geikielite (magnesium titanate) [R-3], -1% [11-20] uniaxial strain by PBEsol -> mean transverse strain ε_trans 0.311 %
hexagonal Hf9 Nb1 [P-6m2], under 10 GPa pressure by r2SCAN -> lattice parameter a 3.086 Å, lattice parameter c 24.57 Å, mass per unit volume 13.93 g/cm^3, mean distance to the closest neighbouring atom 3.025 Å, ⟨dNN⟩ (Hf site, 12-fold coordination) 3.063 Å
orthorhombic Ir3 Ni5 [Cmm2] by PBEsol -> V/N 12 Å³ per atom
Ru4GeSi [P-6m2] by PBE -> heat of formation 0.0 eV atom⁻¹
RuCuNi [I4mm] by PET-OMat-S (machine-learned potential) -> heat of formation 0.2 eV atom⁻¹
Y8Co5C12 [C2/m] by PBE -> V/N 14 Å³ per atom
orthorhombic Ge1 Mo1 Si3 W1 [Amm2], -0.75% [010] uniaxial strain by LDA (remark: doubtful) -> density of states N(E) averaged over approximately EF ± 0.2 eV 0.119 states/eV per atom
BiSbTe3, sheet by PBE -> electron affinity (EA) 4.5 eV